Computed values

La6Sn3O2 [I4/mmm] was studied in r2SCAN+D3(BJ), where its density of states within about 0.4 eV of the Fermi level equals 0.487 states/eV per atom.

Within SCAN+rVV10, TiTaNi2Si4 [Pmm2] is found to have a density of states within about 0.4 eV of the Fermi level of 0.559 states/eV per atom.

FeCo2NiPd [P-1] was studied in DFT (r2SCAN), where its density of states within about 0.4 eV of the Fermi level equals 0.836 states/eV per atom, its spin polarisation near the Fermi level equals -70.34 % and its largest spin moment on one atom equals 2.914 μB.

A neutral vacant N site (VN) (site 2 of 3) in ordered Zr0.125Ti0.875N [Cmmm] (calculated in a cell of 32 atoms) was studied in hybrid DFT (HSE06), where its density of states within about 0.4 eV of the Fermi level equals 0.335 states/eV per atom.

Ca replacing Mo (CaMo) in γ-MoC (1-in-18 replacement) was studied in r2SCAN+SOC, where its density of states within about 0.4 eV of the Fermi level equals 0.353 states/eV per atom.

A neutral vacant Te site (VTe) (next to 1 Ag and 3 Ni) in AgNi5Te8 [I-4m2] (calculated in a cell of 28 atoms) was studied in DFT (LDA), where its density of states within about 0.4 eV of the Fermi level equals 0.624 states/eV per atom.

I replacing Se (ISe) in Cu3SbSe4 [P-43m] (1-in-16 replacement) was studied in DFT (PBEsol), where its density of states within about 0.4 eV of the Fermi level equals 0.442 states/eV per atom.

A neutral Ga antisite on the Zn site (GaZn) in Ca6ZnGa [I4/mmm] (calculated in a cell of 32 atoms) was studied in DFT (r2SCAN), where its density of states within about 0.4 eV of the Fermi level equals 0.748 states/eV per atom.

IrCoPbO6 [P-31m] was studied in DFT (PBEsol), where its density of states within about 0.4 eV of the Fermi level equals 0.685 states/eV per atom, its spin polarisation near the Fermi level equals -15.17 % and its largest spin moment on one atom equals 0.467 μB.

Li replacing Zn (LiZn) in SrNiCuZn [R3m] (1-in-8 replacement) was studied in vdW-DF2, where its density of states within about 0.4 eV of the Fermi level equals 0.487 states/eV per atom.

A neutral Y vacancy in Sr3MgY3S8 [R-3m] (30-atom cell) was studied in DFT (PBEsol), where its density of states within about 0.4 eV of the Fermi level equals 0.297 states/eV per atom.

Within r2SCAN+D3(BJ), Sb substituting for Te (site 3 of 8) in HfZr2PtTe8 [P3m1] (1 in 32) is found to have a density of states within about 0.4 eV of the Fermi level of 0.233 states/eV per atom.

Sc substituting for Ti in TiTaCo3Cu [R3m] (1 in 4) was studied in DFT (PBEsol), where its density of states within about 0.4 eV of the Fermi level equals 1.313 states/eV per atom.

Within hybrid DFT (HSE06), a neutral vacant Ga site (Va(Ga)) in V5Ga2Si [Fmmm] (calculated in a cell of 32 atoms) is found to have a density of states within about 0.4 eV of the Fermi level of 0.417 states/eV per atom.

Ga replacing Ge (GaGe) in L12 Fe3Ge (1-in-8 replacement) was studied in DFT (PBEsol), where its density of states within about 0.4 eV of the Fermi level equals 0.862 states/eV per atom, its spin polarisation near the Fermi level equals -51.39 %, its net spin moment of the cell equals 50.73 μB and its largest spin moment on one atom equals 2.169 μB.

Within SOGGA, Pd replacing Cr (PdCr) in A15 Cr3Si (1-in-24 replacement) is found to have a density of states within about 0.4 eV of the Fermi level of 0.778 states/eV per atom.

Within HISS, Mg6LaSc [P4/mmm] is found to have a density of states within about 0.4 eV of the Fermi level of 0.416 states/eV per atom.

Within r2SCAN+rVV10, a neutral vacant Pt site (VPt) (site 2 of 2) in RuPt4NiGe4 [Amm2] (calculated in a cell of 30 atoms) is found to have a density of states within about 0.4 eV of the Fermi level of 0.448 states/eV per atom.

ordered PuSe0.25S0.75 [Pm-3m] was studied in DFT (PBEsol), where its density of states within about 0.4 eV of the Fermi level equals 2.849 states/eV per atom, its spin polarisation near the Fermi level equals 88.60 %, its shear modulus (Hill average) equals 47.68 GPa, its Young's modulus (Hill average) equals 120.6 GPa, its highest zone-centre vibration of the computed cell equals 251.3 cm⁻¹ and its largest spin moment on one atom equals 4.888 μB.

Within rVV10, Br replacing S (BrS) (site 3 of 7) in TaMo3S7Se [P3m1] (1-in-28 replacement) is found to have a density of states within about 0.4 eV of the Fermi level of 0.145 states/eV per atom.

Within AM05, a neutral vacant B site (Va(B)) in NbVB [I4/mmm] (calculated in a cell of 30 atoms) is found to have a density of states within about 0.4 eV of the Fermi level of 0.534 states/eV per atom.

Al replacing Ge (AlGe) in Mg2Rh5B2Ge [P4/mbm] (1-in-4 replacement) was studied in DFT (r2SCAN), where its density of states within about 0.4 eV of the Fermi level equals 0.220 states/eV per atom.

Within BEEF-vdW, a neutral vacant Si site (VSi) (site 2 of 3) in La2Pt3GaSi4 [P-4m2] (calculated in a cell of 30 atoms) is found to have a density of states within about 0.4 eV of the Fermi level of 0.404 states/eV per atom.

Nb2GaC [R-3m] was studied in vdW-DF3-opt2, where its density of states within about 0.4 eV of the Fermi level equals 0.470 states/eV per atom.